Computed values

crystal; case; functional; length of the breaking Ru-Cl bond in the transition state [Å]; forming Cl-Zn bond distance at the TS [Å]; imaginary frequency of the transition state (magnitude, rigid slab) [cm-1]; net Bader charge of the adsorbate at the transition state [e]; zero-point energy contribution to the forward activation barrier [eV]
RuCl2(CO)3* + Zn* → RuCl(CO)3* + ZnCl* on Ru(0001) predosed to 15.7 Zn per nm²; cell cross-section 1.59 nm^2; rev-vdW-DF2; 2.74; 2.71; 50; -0.85; -0.04